DFT results

## Zr₂NiAl₅ (space group Pbam)
r2SCAN meta-GGA results
elastic constant (C44): 94.3 GPa
elastic constant (C55): 97.3 GPa
elastic constant (C66): 71.5 GPa